Q: What does r2SCAN with a full core hole give for an O atom (neighbours Ga at 1.85 Å (which has 5 O), In at 2.08 Å (4 O), In at 2.10 Å (6 O); 3.79 Å from the defect) at an O vacancy (charge 0; the missing O was bonded to 3 In and 1 Ga; nearest metals In at 1.9 Å, In at 2.0 Å, In at 2.5 Å, Ga at 2.5 Å and Ga at 2.9 Å) in amorphous InGaZnO4 (1 eV broadening, energy scale calibrated to ZnO's measured peak) (remark: not checked against measurements; a learned potential made the glass)?
A: The O K-edge σ_abs at peak 1 of 4 is 1.38 Mb, the O K-edge XAS peak cross-section (peak 2 of 4) is 0.59 Mb, the O K-edge NEXAFS cross section at the 3rd of 4 maxima is 0.56 Mb and the σ_abs at the 4th of 4 O K-edge maxima is 0.56 Mb.